Calculated properties

## La3Rh8In (R3m)
r2SCAN results
absorption of a small sphere in water (400 to 700 nm): 14 μm²/μm³
absorption of a small sphere in water (700 to 1350 nm): 3.5 μm²/μm³

## LaMnCuGe2 (I-4m2)
r2SCAN results
absorption of a small sphere in water (400 to 700 nm): 14 μm²/μm³
absorption of a small sphere in water (700 to 1350 nm): 5.6 μm²/μm³

## V2MoCr (P4/mmm, no. 123)
r2SCAN results
absorption of a small sphere in water (400 to 700 nm): 8.4 μm²/μm³
absorption of a small sphere in water (700 to 1350 nm): 3.8 μm²/μm³

## AgAuF2 (R-3m)
r2SCAN results
absorption of a small sphere in water (400 to 700 nm): 1.8 μm²/μm³
absorption of a small sphere in water (700 to 1350 nm): 0.46 μm²/μm³

## Ba2Pd3InGa4 (P-4m2, no. 115)
r2SCAN results
absorption of a small sphere in water (400 to 700 nm): 27 μm²/μm³
absorption of a small sphere in water (700 to 1350 nm): 5.4 μm²/μm³

## Bi2AsS (R-3m)
r2SCAN+rVV10 results
absorption of a small sphere in water (400 to 700 nm): 6.1 μm²/μm³
absorption of a small sphere in water (700 to 1350 nm): 3.1 μm²/μm³

## YbBeH4 (C2/c, no. 15)
r2SCAN results
absorption of a small sphere in water (400 to 700 nm): 13 μm²/μm³
absorption of a small sphere in water (700 to 1350 nm): 10 μm²/μm³

## Cu3Ag (Cmmm)
r2SCAN results
absorption of a small sphere in water (400 to 700 nm): 30 μm²/μm³
absorption of a small sphere in water (700 to 1350 nm): 0.93 μm²/μm³

## GeTaS2 (P63/mmc)
r2SCAN results
absorption of a small sphere in water (400 to 700 nm): 16 μm²/μm³
absorption of a small sphere in water (700 to 1350 nm): 8.7 μm²/μm³

## Mg5Ta3N8 (R-3m)
r2SCAN results
absorption of a small sphere in water (400 to 700 nm): 4.2 μm²/μm³
absorption of a small sphere in water (700 to 1350 nm): 13 μm²/μm³

## V2CrRu3 (Cmmm)
r2SCAN results
absorption of a small sphere in water (400 to 700 nm): 7.3 μm²/μm³
absorption of a small sphere in water (700 to 1350 nm): 3.4 μm²/μm³

## TiCoAs (Pnma)
r2SCAN results
absorption of a small sphere in water (400 to 700 nm): 14 μm²/μm³
absorption of a small sphere in water (700 to 1350 nm): 3.9 μm²/μm³

## TaRh6Pt2 (C2/m, no. 12)
r2SCAN results
absorption of a small sphere in water (400 to 700 nm): 9.1 μm²/μm³
absorption of a small sphere in water (700 to 1350 nm): 2.2 μm²/μm³

## Ba2CuAu6Si (R-3m, no. 166)
r2SCAN results
absorption of a small sphere in water (400 to 700 nm): 24 μm²/μm³
absorption of a small sphere in water (700 to 1350 nm): 7.0 μm²/μm³

## BaSn (Cmcm)
r2SCAN results
absorption of a small sphere in water (400 to 700 nm): 12 μm²/μm³
absorption of a small sphere in water (700 to 1350 nm): 4.1 μm²/μm³

## Y3MgAu4 (R-3m, no. 166)
r2SCAN results
absorption of a small sphere in water (400 to 700 nm): 31 μm²/μm³
absorption of a small sphere in water (700 to 1350 nm): 4.7 μm²/μm³

## SrRh2InSi (P4/nmm, no. 129)
r2SCAN results
absorption of a small sphere in water (400 to 700 nm): 21 μm²/μm³
absorption of a small sphere in water (700 to 1350 nm): 5.0 μm²/μm³

## PdCuZn6 (R-3m, no. 166)
r2SCAN results
absorption of a small sphere in water (400 to 700 nm): 16 μm²/μm³
absorption of a small sphere in water (700 to 1350 nm): 3.7 μm²/μm³

## La3Ir2Ga4 (C2/m)
r2SCAN results
absorption of a small sphere in water (400 to 700 nm): 18 μm²/μm³
absorption of a small sphere in water (700 to 1350 nm): 5.1 μm²/μm³

## CaCu4Sn2 (I4/mcm, no. 140)
r2SCAN results
absorption of a small sphere in water (400 to 700 nm): 14 μm²/μm³
absorption of a small sphere in water (700 to 1350 nm): 7.4 μm²/μm³

## MnRuP (P-62m, no. 189)
r2SCAN results
absorption of a small sphere in water (400 to 700 nm): 9.1 μm²/μm³
absorption of a small sphere in water (700 to 1350 nm): 4.3 μm²/μm³

## SrPd4Pt2 (I4/mmm, no. 139)
r2SCAN results
absorption of a small sphere in water (400 to 700 nm): 20 μm²/μm³
absorption of a small sphere in water (700 to 1350 nm): 5.5 μm²/μm³

## TiCu4Al (Cmmm, no. 65)
r2SCAN results
absorption of a small sphere in water (400 to 700 nm): 11 μm²/μm³
absorption of a small sphere in water (700 to 1350 nm): 4.1 μm²/μm³

## YAlGe (Cmcm, no. 63)
r2SCAN results
absorption of a small sphere in water (400 to 700 nm): 11 μm²/μm³
absorption of a small sphere in water (700 to 1350 nm): 4.5 μm²/μm³

## MnAl (manganese aluminum) (Pnma, no. 62)
r2SCAN results
absorption of a small sphere in water (400 to 700 nm): 16 μm²/μm³
absorption of a small sphere in water (700 to 1350 nm): 5.9 μm²/μm³

## Ba12Ga3O4 (Im-3, no. 204)
r2SCAN+rVV10 results
absorption of a small sphere in water (400 to 700 nm): 30 μm²/μm³
absorption of a small sphere in water (700 to 1350 nm): 9.9 μm²/μm³

## YScNi4 (F-43m)
r2SCAN results
absorption of a small sphere in water (400 to 700 nm): 16 μm²/μm³
absorption of a small sphere in water (700 to 1350 nm): 3.7 μm²/μm³

## La2ZnGa3Al4 (P-4m2)
r2SCAN results
absorption of a small sphere in water (400 to 700 nm): 11 μm²/μm³
absorption of a small sphere in water (700 to 1350 nm): 4.0 μm²/μm³

## MnCoIrSn (F-43m, no. 216)
r2SCAN results
absorption of a small sphere in water (400 to 700 nm): 10 μm²/μm³
absorption of a small sphere in water (700 to 1350 nm): 9.3 μm²/μm³

## Hf3AlB8 (P6/mmm, no. 191)
r2SCAN results
absorption of a small sphere in water (400 to 700 nm): 13 μm²/μm³
absorption of a small sphere in water (700 to 1350 nm): 5.2 μm²/μm³

## YFe3Co2 (P6/mmm, no. 191)
r2SCAN results
absorption of a small sphere in water (400 to 700 nm): 14 μm²/μm³
absorption of a small sphere in water (700 to 1350 nm): 5.3 μm²/μm³

## Nb3B3C (Cmcm, no. 63)
r2SCAN results
absorption of a small sphere in water (400 to 700 nm): 12 μm²/μm³
absorption of a small sphere in water (700 to 1350 nm): 4.1 μm²/μm³